Within HSE06 hybrid DFT, an In-centred dangling bond with As₂O₂ back-bonding near the In-terminated InAs(001)/Al2O3 interface (1.0 Å deep in InAs, from interface 1 at its cation-terminated top (001) face bordering Al2O3) (remark: one site in one model) is found to have a net spin moment (charge state +1) of 0.00 μB, a length of the In atom's shortest bond, to O (charge state +1) of 2.162 Å and an intrinsic atomic orbital (IAO) charge of the In atom (charge state +1) of 0.77 e.
Within r2SCAN+rVV10, a loss peak (mostly the O-H stretch of weakly hydrogen-bonded OH bonded to Si; the lower in wavenumber of 2 such) in the infrared difference spectrum (after less before, reacting groups only, field normal to the surface, 20 cm-1 line width) of the step La-O-H* + HfCl4 → La-O-HfCl3* + HCl (earlier: LaCp3 binds at O-H and loses Cp as CpH, then H2O replaces the grafted group's Cp with OH, releasing CpH (twice)) on hydroxylated (101) face of α-cristobalite SiO2 with 4.9 OH nm⁻² present as single silanols (simulation cell of 1.6 nm²) (remark: such values missed their lab check in r2SCAN+rVV10; other bonds also changed, which the equation doesn't show; the product may have lower forms) is found to have a harmonic wavenumber of 3753 cm-1.
Within ωB97M-V/SMD//B3LYP-D4, the Si-H bond of Si(OH)3-H broken by aqueous OH⁻ in the presence of N(CH3)4⁺ (associative reaction path, 1 M etchant as a preformed complex, 3 added explicit waters) (remark: this method missed its lab check; the change with temperature is unreliable; B3LYP-D4 and ωB97M-V disagree, so the saddle may be misplaced) is found to have a Gibbs energy barrier at 80 °C (largest rise from the reactants or any minimum reached first) of 51.5 kJ/mol and a log10 of the Eyring rate per bond in s⁻¹ (80 °C, 1 mol/L of preassociated etchant) of 5.2.
Within HSE06 hybrid DFT, V_In-Ga_In in cubic In2O3 (at In sites with 6 O neighbors (average 2.19 Å) and 6 O neighbors (average 2.19 Å), spin moment 1 μB in the -2 charge state and 0 μB in the -3 charge state, with the -3 charge state in a metastable structure) (remark: one charge is never the lowest (negative U)) is found to have a transition level above valence band (-2/-3) of 2.14 eV and a transition level below conduction band (-2/-3) of 0.47 eV.
The band of the bend of CH bonded to two C and Ru (mixed with the C-C stretch of CH bonded to two C and Ru; C-C stretch of CH bonded to two C; the 4th highest in wavenumber of 6 such; 2 modes per cell) at the reacting site before the step C5H5* + H* → CpH (earlier: CpH dissociates at a bond to H) on bare ruthenium (0001) substrate (simulation cell of 1.0 nm²) was studied in DFT (PBEsol) (remark: not checked against measurements), where its infrared intensity (per cell, field normal to the surface) equals 0.2 km/mol.
Within r2SCAN+rVV10 with HSE06 band edges, interstitial Mn in As2Se3 in C2/m (with the pure elements as reservoirs) (remark: a lower state may be missing; not checked against measurements) is found to have a formation energy with Fermi level in mid gap of -0.69 eV and a most stable charge with Fermi level in mid gap of 2 e.
Within r2SCAN+rVV10//rev-vdW-DF2, Rh(CH2CHCH2)3(ads) → Rh(CH2CHCH2)2(ads) + CH2CHCH2(ads) on I-covered Rh(111), initial I coverage 3.8 atoms nm⁻² (A = 1.57 nm²) (remark: the same calculation in rev-vdW-DF2 missed its lab check on clean surfaces' barriers; any barrier to entering the layer is left out; only an estimate, as no saddle converged; the slab's lower magnetic state isn't used) is found to have an energy of the transition state relative to the gas-phase reactant of -1.28 eV.
Vacancy-mediated beryllium diffusion in TiSi in Pnma (Si-site substitution plus Si vacancy, b < c < a cell convention) was studied in RPBE on r2SCAN geometries (remark: not checked against measurements), where its solute-vacancy binding energy (positive if they attract) equals -0.07 eV.